With ωB97M(2) with measured sublimation enthalpies, we obtain for the reaction Ru(cymene)(tmm)(g) + 28 H2O(g) → Ru(s) + 14 CO2(g) + 38 H2(g) (cymene: p-cymene, tmm: trimethylenemethane) (remark: the same calculation in ωB97M-V missed its lab check) a Δ_rH(298 K) of 11.69 eV.
Calculations on tetragonal (P42/nmc) HfO2 with Ta on 3.12% of the cation sites and N on 1.56% of the anion sites (stress-free, one quasi-random Hf31TaO63N cell) with r2SCAN+rVV10 (remark: the tetragonal cell is distorted, and is tetragonal only on average; the cell is held, and may deform if free; the atoms moved further after the cell was relaxed, which leaves some stress) yield an average transverse effective charge Z*_T of Ta of 5.91 e, an average transverse effective charge Z*_T of Hf of 5.23 e, an average transverse effective charge Z*_T of O of -2.62 e and an average transverse effective charge Z*_T of N of -3.13 e.
With r2SCAN, we obtain for a complex of a Cl substitutional on C and a vacancy on the C sublattice in 4H-silicon carbide (lowest formation energy configuration for each q) (remark: not checked against measurements) a P_min (q = +3, E_F at VBM), lowest principal value of the elastic dipole tensor P_ij (P > 0 for expansion) of 4.9 eV, a median eigenvalue of P_ij for q = +3 and E_F = E_v (positive = lattice expansion) of 12.9 eV and a highest principal component of the elastic dipole tensor, P_max (charge state +3, Fermi level at the valence band maximum, positive for expansion of the host) of 23.1 eV.
Calculations on the aqueous cleavage of the B-O bond of [B(OH)2(OOH)-OH]⁻ by H2O2 (keeping its O-O bond) (3 further explicit waters, etchant at 1 mol/L, dissociative path) with r2SCAN-D4/SMD//B3LYP-D4 (remark: this method missed its lab check) yield a ΔG‡(25 °C, largest rise from reactants or any earlier minimum) of 47.5 kJ/mol and a base-10 logarithm of the per-bond Eyring rate in s⁻¹ at 25 °C and an etchant concentration of 1 mol L⁻¹ of 4.5.